hydroxylated anatase TiO2(001), with 4.7 terminal OH per nm², reaction O-H* + ZnEt2 → O-ZnEt* + C2H6 (first ligand exchange), 1.28 nm² cell; RPBE//r²SCAN+rVV10 (remark: not checked against measurements); adsorption energy before reaction (negative if bound): 0.35 eV; reaction energy (from the separated reactants to the separated products): -1.27 eV; reaction energy (from the separated reactants to the adsorbed products, before desorption): -0.99 eV; desorption energy of the gaseous product: -0.28 eV
amorphous InGaZnO4 generated with a cooling rate of 270 K/ps, Zn atom (bonded to 4 O; 3.87 Å from the defect) at an O vacancy (charge 0; the missing O was bonded to 1 In, 2 Ga and 1 Zn; nearest metals In at 1.2 Å, Ga at 1.7 Å, Ga at 2.3 Å, Zn at 2.6 Å and In at 3.6 Å); r2SCAN (remark: such values missed their lab check; a learned potential made the glass); quadrupole coupling C_Q of ⁶⁷Zn: 30.2 MHz; field-gradient asymmetry η: 0.65
otherwise H-terminated Si(110), band of the Ge-Si stretch of SiH3 bonded to Ge (mixed with the motion of the slab's own bonds; one mode per cell) at the reacting site after the step SiH4(g) → SiH3* + H* (at two bonded surface atoms (bare Ge and bare Ge)), cell area 1.3 nm²; r²SCAN+rVV10 (remark: the product may have lower forms); harmonic wavenumber: 341 cm-1; harmonic wavenumber with D in place of H: 329 cm-1
tin substituting for zinc together with added hydrogen near the amorphous Al2O3/amorphous InGaZn4O7 interface, 6.8 angstroms inside the InGaZn4O7 (amorphous) from interface 1; HSE06 (remark: one site in one model); net spin moment (charge state +2): 1 μB; largest Hirshfeld spin of one atom, on Sn (charge state +2): 0.35 μB